Computed values

At the r²SCAN+rVV10 level, the etch step (*Ge)2(*GeH)Ge(OCH3) + HF(g) → (*Ge)2GeF(OCH3) + *GeH2 (HF breaking the Ge-Ge dimer bond) on (100) germanium with a 2×1 dimer reconstruction and every dimer atom singly H-terminated (supercell cross-section 1.28 nm²) (remark: not checked against measurements) shows a ΔE$_{ads}$ prior to reaction (< 0 when bound) of -0.61 eV and a reaction energy from separated reactants to product of -0.59 eV.
At the rev-vdW-DF2//r²SCAN+rVV10 level, the reaction O-SnMe3* + H2O → O-SnMe2(OH)* + CH4 (co-reactant's ligand exchange; following O-H* + SnMe4 → O-SnMe3* + CH4; the grafted Sn is bonded to one O of the surface) on hydroxylated beta-Ga$_2$O$_3$ (010) surface with 5.8 terminal and 5.8 bridging OH groups per square nanometre (periodic surface cell, 1.37 nm²) (remark: not checked against measurements) shows an adsorption energy of the reactant before it reacts (negative values mean binding) of -0.83 eV, an energy change on going from the separated reactants to the separated products of -0.92 eV, a best-site reaction energy including product desorption, from separated reactants to separated products (best of the sites found) of -0.96 eV, a reaction energy from separated reactants to adsorbed products, before desorption of -1.06 eV and a desorption energy of the volatile product of 0.14 eV.
According to HSE06-D3(BJ)//r²SCAN+rVV10 with a ωB97M-V cluster correction, the reaction Si-H* + Si(NMe2)4 → Si-Si(NMe2)3* + HNMe2 (ligand exchange on a hydrogen-ended surface) on H:Si(100)-2×1 with both atoms of every dimer singly terminated (slab area 1.18 nm² per cell) (remark: not checked against measurements) has a ΔE$_{ads}$ of the pre-reaction complex (negative when bound) of -0.67 eV, a final-state energy with the by-product desorbed, referenced to the isolated reactants of 0.08 eV, a reaction energy from isolated reactants to adsorbed products (before desorption) of -0.33 eV and an energy of desorption of the volatile reaction product of 0.40 eV.
According to RPBE//r²SCAN+rVV10, the etch step (*Ge)2(*SiF)GeF + F2(g) → (*Ge)(*SiF)GeF2 + *GeF (F2 breaking the Ge-Ge back bond) on Si$_{0.5}$Ge$_{0.5}$(100)-(2×1), with one F on each dimer atom (1.22 nm^2 surface supercell) (remark: not checked against measurements; one random arrangement of the alloy) has a ΔE$_{ads}$ before reaction (negative if bound) of 0.18 eV.
According to RPBE//r²SCAN+rVV10, the ligand transfer F* + GeCl4 → Cl* + GeFCl3, which hands Cl to a top Zn atom (originally bonded to 5 F) on ZnF$_2$(110) surface (1.65 nm^2 surface supercell) (remark: not checked against measurements) has a ΔE$_{ads}$ before reaction (negative if bound) of 0.36 eV, an energy change of reaction, separated reactants to products after desorption of 0.14 eV, a reaction energy from the separated reactants to the adsorbed products, before desorption of 0.76 eV, an energy to desorb the gaseous product of -0.62 eV and a ΔE$_r$ between separated reactants and separated products, surface in its lowest-lying structure found of 0.01 eV.
At the ωB97M-V//r²SCAN+rVV10 level, the ligand transfer F* + In(CH3)3 → CH3* + InF(CH3)2, which hands CH3 to a top Al atom (originally bonded to 2 O and 2 F) on fluorinated α-Al2O3(0001), with 10.2 F per nm² (1.37 nm² cell) (remark: not checked against measurements; the starting site has a lower form) shows a ΔE$_{ads}$ before reaction (negative if bound) of -1.29 eV, an energy change of reaction, separated reactants to products after desorption of 0.39 eV, a reaction energy from the separated reactants to the adsorbed products, before desorption of -1.37 eV and an energy to desorb the gaseous product of 1.76 eV.
At the rev-vdW-DF2//r²SCAN+rVV10 level, the ligand transfer F* + HBr → Br* + HF, which hands Br to a top Hf atom (originally bonded to 5 F and 3 O) on m-HfO$_2$(-111) fluorinated to 18.3 F per nm² (1.31 nm^2 surface supercell) (remark: not checked against measurements; the starting site has a lower form; the surface is metastable, as it has a lower form) shows a ΔE$_{ads}$ before reaction (negative if bound) of -0.25 eV and a ΔE$_r$ between separated reactants and separated products, surface in its lowest-lying structure found of 0.47 eV.
According to rev-vdW-DF2//r²SCAN+rVV10, the reaction O-AlMe(OiPr)* + N2O → O-Al(OMe)(OiPr)* + N2 (oxidant's insertion; following O-H* + AlMe2(OiPr) → O-AlMe(OiPr)* + CH4; the grafted Al is bonded to one O and one OH of the surface) on α-cristobalite SiO2(101) with 4.9 single silanols per nm² (1.63 nm² cell) (remark: not checked against measurements) has a ΔE$_{ads}$ of the pre-reaction complex (negative when bound) of -0.25 eV, a final-state energy with the by-product desorbed, referenced to the isolated reactants of -2.92 eV, a reaction energy from isolated reactants to adsorbed products (before desorption) of -3.06 eV and an energy of desorption of the volatile reaction product of 0.13 eV.
At the rev-vdW-DF2//r²SCAN+rVV10 level, the ligand transfer F* + CH3COCl → Cl* + CH3COF, which hands Cl to a top Zr atom (originally bonded to 6 F) on ZrF$_4$(100) in the β phase (1.54 nm^2 surface supercell) (remark: not checked against measurements) shows a ΔE$_{ads}$ before reaction (negative if bound) of -1.03 eV, an energy change of reaction, separated reactants to products after desorption of 0.16 eV, a reaction energy from the separated reactants to the adsorbed products, before desorption of -0.15 eV and an energy to desorb the gaseous product of 0.32 eV.
At the rev-vdW-DF2//r²SCAN+rVV10 level, the ligand transfer F* + PCl3 → Cl* + PFCl2, which hands Cl to a top Li atom (originally bonded to 5 F) on LiF(100) surface (1.18 nm^2 surface supercell) (remark: not checked against measurements) shows a ΔE$_{ads}$ before reaction (negative if bound) of -0.33 eV and a ΔE$_r$ between separated reactants and separated products, surface in its lowest-lying structure found of 0.12 eV.
According to HSE06-D3(BJ)//r²SCAN+rVV10, the etch step (*N)2(*NH)SiF + HCl(g) → (*N)(*NH)SiClF + *NH (HCl breaking the Si-N back bond (to *N)) on amorphous Si$_3$N$_4$ surface with 4.3 F/nm² and 4.3 NH/nm² (Si center, neighbors before reaction F (1.59 Å), N (1.69 Å), N (1.80 Å) and N (1.84 Å), scission of the 1.80 Å bond, 1.16 nm² cell) (remark: not checked against measurements; one patch of a glass that a learned potential made; one site of one small amorphous model; the surface is metastable, as it has a lower form) has a ΔE$_{ads}$ prior to reaction (< 0 when bound) of -0.42 eV and a product energy relative to the separated reactants at the best site found of -1.69 eV.
According to r²SCAN+rVV10, the reaction O-SiH(NMe2)2* + H2O → O-SiH(NMe2)(OH)* + HNMe2 (co-reactant's ligand exchange; following O-H* + SiH(NMe2)3 → O-SiH(NMe2)2* + HNMe2; the grafted Si is bonded to one O of the surface) on amorphous InGaZnO4 with 6.9 OH per nm² (1.16 nm² cell) (remark: not checked against measurements; one patch of a glass that a learned potential made) has a ΔE$_{ads}$ of the pre-reaction complex (negative when bound) of -0.80 eV, a final-state energy with the by-product desorbed, referenced to the isolated reactants of -0.38 eV, a final-state energy with the by-product desorbed, referenced to the isolated reactants (best site found) of -0.43 eV, a reaction energy from isolated reactants to adsorbed products (before desorption) of -1.50 eV and an energy of desorption of the volatile reaction product of 1.12 eV.
At the RPBE//r²SCAN+rVV10 level, the etch step CH2F2(g) → CH2F (on 1 P) + F (on 1 In) (CH2F2 breaking its C-F bond) on bare InP(110) (1.47 nm² cell) (remark: not checked against measurements) shows a ΔE$_{ads}$ before reaction (negative if bound) of 0.04 eV and a reaction energy from the separated reactants to the product of -0.56 eV.
According to HSE06-D3(BJ)//r²SCAN+rVV10, the reaction N-AlMeCl* + H → N-AlMe* + HCl (ligand's removal by a hydrogen atom; following N-H* + AlMe2Cl → N-AlMeCl* + CH4; the grafted Al is bonded to one N and one NH2 of the surface) on AlN(10-10) with every surface Al capped by one NH$_2$ and every surface N by one H (slab area 0.93 nm² per cell) (remark: not checked against measurements) has a ΔE$_{ads}$ of the pre-reaction complex (negative when bound) of 0.03 eV, a final-state energy with the by-product desorbed, referenced to the isolated reactants of 1.06 eV and a reaction energy from isolated reactants to adsorbed products (before desorption) of 1.42 eV.
According to HSE06-D3(BJ)//r²SCAN+rVV10, the ligand transfer Cl* + HCOOH → HCOO* + HCl, which hands HCOO to a top Ga atom (originally bonded to 3 N and 2 Cl) on GaN(0001) with 0.75 ML Cl (relative to top-layer Ga) (1.05 nm^2 surface supercell) (remark: not checked against measurements; the polar slab has an unscreened field) has a ΔE$_{ads}$ before reaction (negative if bound) of -0.76 eV and a ΔE$_r$ between separated reactants and separated products, surface in its lowest-lying structure found of -0.52 eV.
According to rev-vdW-DF2//r²SCAN+rVV10, the reaction NH3(g) → NH2* + H* (dissociative adsorption) at the two atoms of one dimer (bare As and bare As) on clean GaAs(001)-c(4×4)β (the dimer is the middle one of its block, 1.28 nm² cell) (remark: not checked against measurements) has an adsorption energy of the reactant before it reacts (negative values mean binding) of -0.25 eV.